Compound & Symmetry & System & Theory & Result \\
\hline
Mg4Ni3 & C2/m & (110) surface plane, slab thickness = 11.4 Å & DFT-r2SCAN & mean nearest-neighbour distance 2.472 Å; film thickness measured between the outermost atomic centers 10.09 Å; separation of the closest pair of atoms 2.307 Å \\
Ga2CS & R3m & (11-20) surface, 8.8 Å film & DFT-PBEsol & mean nearest-neighbour distance 2.063 Å; film thickness measured between the outermost atomic centers 7.482 Å; separation of the closest pair of atoms 1.914 Å \\
ordered Mg0.5Cd0.5Te & R3m & (11-20) surface plane, slab thickness = 11.6 Å & DFT-PBE & mean nearest-neighbour distance 2.793 Å; film thickness measured between the outermost atomic centers 9.757 Å; separation of the closest pair of atoms 2.753 Å \\
CIY & C2/m & freestanding sheet, 2-layer-thick film & PBE+D3(BJ) & mean nearest-neighbour distance 2.246 Å; thickness t measured between outermost atomic centres 17.33 Å; average interlayer spacing 10.37 Å \\
AlGaIn3P5 & R3m & (11-20) surface plane, slab thickness = 4.0 Å & DFT-r2SCAN & mean nearest-neighbour distance 2.370 Å; film thickness measured between the outermost atomic centers 2.665 Å; separation of the closest pair of atoms 2.282 Å \\
Ge2N4Sn & P21/m & (010) surface plane, slab thickness = 6.4 Å & DFT-PBE & mean nearest-neighbour distance 1.849 Å; film thickness measured between the outermost atomic centers 5.497 Å; separation of the closest pair of atoms 1.762 Å \\
C5Ta4W & I4/m & (100) surface plane, slab thickness = 3.5 Å & DFT-PBE & mean nearest-neighbour distance 2.080 Å; film thickness measured between the outermost atomic centers 2.959 Å; separation of the closest pair of atoms 2.054 Å \\
TiMo & Cmmm & (100) surface, 9.5 Å film & DFT-PBE & mean nearest-neighbour distance 2.620 Å; film thickness measured between the outermost atomic centers 7.830 Å; separation of the closest pair of atoms 2.575 Å \\